Computed values

Crystal & Symmetry & Case & Functional & Remark & Result \\
\hline
GaSb (gallium antimonide) & F-43m & Y substituting for Ga at the (110) antiphase boundary, q = 0, with respect to the same defect in the bulk & HSE06 on r2SCAN geometries (VASP) & not checked against measurements & site energy (1.0 Å from the fault's middle, beside 1 Ga and 3 Sb) 0.612 eV; site energy (3.3 Å from the fault's middle, beside 4 Sb) -0.054 eV \\
monoclinic HfO$_2$ & P2$_1$/c & Nb atom occupying a Hf lattice site (Nb$_{Hf}$), charge -1, spin 1, about C1 symmetry, nucleus: O with 2 Hf at 1.99 to 2.07 Å and 1 Nb at 2.13 Å, 2.13 Å from the atom with the most spin & DFT-HSE06 & - & principal ¹⁷O hyperfine value (smallest in size) -0.45 MHz; principal ¹⁷O hyperfine value (middle in size) 3.40 MHz; principal ¹⁷O hyperfine value (largest in size) 6.20 MHz; core-polarization part of the isotropic ¹⁷O hyperfine coupling 1.33 MHz \\
gas-phase electron-impact reaction e + V(SiH$_3$)$_3$ → V(SiH$_3$)$_2$⁺ + SiH$_3$ + 2e with rearrangement of the cation & - & - & CCSD(T)//ωB97X-D3(BJ) & not checked against measurements; a large triples correction & thermochemical threshold energy at 0 K 7.70 eV \\
Mo vacancy on Mo/Si-terminated A15 Mo3Si(211) & - & unreconstructed surface, lowest-energy termination & DFT-r2SCAN & this method missed its lab check on pure metals' adatoms; a lower path may exist; this ideal face wouldn't be stable in equilibrium & migration barrier (along [01-1]) 2.85 eV; activation energy of diffusion, formation plus migration (along [01-1], stoichiometric crystal at 300 °C) 3.41 eV \\
non-crystalline SiO$_2$ with 4.1 surface OH groups per square nanometer & - & reaction O-H* + HfI4 → O-HfI3* + HI at a full inhibitor layer of butylphosphonic acid (bound by BuPO3H2 + OH* → PC4H10O3* + H2O; 3.4 per nm²), supercell area 1.45 nm², p$_{gas}$ = 10 Pa & transition-state theory on optB88-vdW//r2SCAN+rVV10 & not checked against measurements; an unconfirmed saddle; one patch of a glass that a learned potential made; the slab has a lower form; with estimated vibrations & log10 of the rate constant of the reaction from the adsorbed state in s⁻¹ (250 °C) -12.4 \\
a-Na$_2$Si$_2$O$_5$ & - & reaction Si-O + H2O → Si-OH + H-O of one molecule with one Si-O bond, for cleavage of an individual 1.57 Å Si–O bond chosen for a low-lying transition state, target Si bearing 4 O, departing O shared by 1 Si and 3 Na at 119°, 119° and 120° to that bond & transition-state theory on r2SCAN+rVV10 & not checked against measurements; a learned potential made the glass; other bonds change too; the search is unsure in glasses with a metal; the attacked bond doesn't fully break; no tunnelling or back reaction & log10 of the rate per bond in s⁻¹ (in equilibrium with the gas at 1 bar, 400 °C) 4.0; log10 of the rate per bond in s⁻¹ (in equilibrium with the gas at 1 bar, 900 °C) 4.7 \\
bare amorphous InGaZnO4 & - & surface In atom (bonded to 4 O, and to F of the adsorbate; 4.1 Å below the adsorbate-free surface's top heavy atom) beside reacted HF (split into F (on In and Zn) and H (on O)), coverage 0.86 per nm² & HSE06 ΔSCF on r2SCAN+rVV10 geometries & its lab check passed, but had no case like this; one small patch, and a learned potential made the glass; its calibration, in a metal, may not carry over; other products may be lower & core-level In 3d5/2 binding energy (from the vacuum level of the adsorbate-free surface, calibrated to one measured line) 450.91 eV \\
interstitial Ru in amorphous Cu$_{50}$Zr$_{50}$ & - & relaxation started from the biggest holes in the network, averaged over sites & RPBE on r2SCAN geometries & not checked against measurements; a learned potential made the glass & solution energy (against bulk Ru) -0.52 eV \\